First-principles data

LAK on r2SCAN geometries gives an O atom (bonded to 3 In; 2.82 Å from the defect) at an O vacancy with one H 2.8 Å away (charge -1; as H on metal; the missing O was bonded to 3 In; the metals nearest to the vacant site are In at 1.6 Å, In at 1.8 Å, In at 2.3 Å, In at 3.2 Å and Ga at 3.6 Å) in amorphous InGaZnO_x (In/Ga/Zn molar ratio 3/1/1) (remark: such values missed their lab check; a learned potential made the glass; it may ionize in a larger cell; metals trap two of the electrons, and in HSE06 such forms are almost never as stable as charge +1) a quadrupole coupling C_Q of ¹⁷O of 4.22 MHz.

r²SCAN gives an O atom (bonded to 3 Ga; 2.97 Å from the defect) at an O vacancy holding one H (charge +1; as H on metal; the missing O was bonded to 4 Ga; nearest metals Ga at 1.9 Å, Ga at 2.2 Å, Ga at 2.3 Å, Ga at 2.5 Å and Ga at 3.3 Å) in amorphous indium-gallium oxide (1:5 In:Ga) (remark: such values missed their lab check; a learned potential made the glass) a quadrupole coupling C_Q of ¹⁷O of 5.11 MHz and a field-gradient asymmetry η of 0.13.

LAK on r2SCAN geometries gives an O atom (bonded to 3 Ga; to 2 Ga and 1 Zn without the defect; 3.24 Å from the defect) at an O vacancy (charge +2; the missing O was bonded to 3 Ga; nearest metals Ga at 2.1 Å, Ga at 2.6 Å, Ga at 2.7 Å, Ga at 2.9 Å and Ga at 3.8 Å) in amorphous gallium-zinc oxide (5:1 Ga:Zn) (remark: such values missed their lab check; a learned potential made the glass; includes a lasting rearrangement of the glass) a quadrupole coupling C_Q of ¹⁷O of 5.67 MHz.

LAK on r2SCAN geometries gives an O atom (neighbours Ga at 1.84 Å (which has 5 O), Ga at 2.01 Å (6 O), In at 2.14 Å (5 O), In at 2.33 Å (5 O); 2.84 Å from the defect) at an O vacancy holding one H (charge +1; as H on metal; the missing O was bonded to 4 In; nearest metals In at 2.2 Å, In at 2.4 Å, In at 2.6 Å, In at 2.7 Å and Ga at 2.9 Å) in amorphous In-Ga oxide (In:Ga = 3:1) (remark: such values missed their lab check; a learned potential made the glass) a quadrupole coupling C_Q of ¹⁷O of 2.56 MHz and a field-gradient asymmetry η of 0.34.